| Formula | Space group | Functional | Result |
|---|---|---|---|
| AlBiPo | R-3m | HSE06 with spin-orbit coupling | E_g (HSE06+SOC) 0.00 eV; topologically nontrivial band gap calculated with HSE06 0.00 eV |
| BiPoI | P-3m1 | HSE06 with spin-orbit coupling | E_g (HSE06+SOC) 0.00 eV; E_inv (HSE06, negative for inverted bands) -0.25 eV; topologically nontrivial band gap calculated with HSE06 0.00 eV |
| BaTlP | P63/mmc | HSE06 with spin-orbit coupling | E_g (HSE06+SOC) 0.03 eV; E_inv (HSE06, negative for inverted bands) -1.07 eV |
| La2Sc2Pb2C | I4/mmm | HSE06 with spin-orbit coupling | E_g (HSE06+SOC) 0.00 eV; E_inv (HSE06, negative for inverted bands) -0.62 eV |